Calculated properties

NbSnPtTe6 in R3 / v2-sregTM (remark: doubtful) / density of states within about 0.2 eV of the Fermi energy 0.482 states/eV per atom
B2 scandium antimonide / vdW-DF-cx / density of states within about 0.2 eV of the Fermi energy 1.318 states/eV per atom
TiAgAl in P6_3/mmc / optB88-vdW / density of states within about 0.2 eV of the Fermi energy 0.976 states/eV per atom / Voigt–Reuss–Hill shear modulus 51.47 GPa / Young's modulus (Voigt–Reuss–Hill average) 133.8 GPa / elastic stiffness c11 202.4 GPa / elastic stiffness c12 87.63 GPa / elastic stiffness c13 68.58 GPa
C40 TiSi2 in P6222, +1.5% uniaxial strain along [1-100] / revTPSS / density of states within about 0.2 eV of the Fermi energy 0.400 states/eV per atom